Simulation summary

Compound & Symmetry & System & Theory & E_vac − E_CBM [eV] & observed \\
\hline
orthorhombic tridymite (SiO2) & C2221 & (110) surface, 4.4 Å film & r²SCAN & 2.40 & SiO2 (phase not stated): electron affinity 0.9 eV \\
GaAlN₂(100) surface & No. 31 & 9.4 Å thin film & HSE06@PBE & 3.04 & - \\
cubic CdTe(110) surface & - & 4.7 Å thin film & LDA & 3.83 & CdTe (cubic, F-43m): electron affinity 4.28 eV \\
Cs2TiCl3Br3 & R3m & (11-20) surface, 3.7 Å film & HSE & 4.00 & - \\